B$_{4}$N$_{3}$Sb in #44 / PBE+D3(BJ) / average volume per atom: 13.4 A^3/atom
PbB$_{2}$GeO$_{6}$ in #148, under biaxial strain of -3% in the (0001) plane / PBEsol / unit cell dimension a: 4.662 Å / lattice constant c: 17.23 Å / crystal density: 6.105 g/cm^3 / mean nearest-neighbour distance: 1.539 Å / minimum first-shell distance around B: 1.373 Å / maximum first-shell B–neighbour separation r$_{max}$: 1.373 Å